Simulation summary

C6H12O12·2H2O in P-1 / r2SCAN+rVV10 / nearest-neighbour bond length d(H–O) 0.97 angstrom / nearest-neighbour bond length d(C–O) 1.39 angstrom
C12H13ClO4 in P-1, no. 2 / r2SCAN+rVV10 / nearest-neighbour bond length d(C–H) 1.08 angstrom / nearest-neighbour bond length d(C–O) 1.23 angstrom / closest C–C contact distance 1.33 angstrom / nearest-neighbour bond length d(C–Cl) 1.76 angstrom